Computed values

Within r2SCAN+U+rVV10, tetragonal MnIn2I4 (#121) is found to have a mass per unit volume of 4.65 g/cm3 and a formation energy with respect to competing phases of 143 meV atom⁻¹.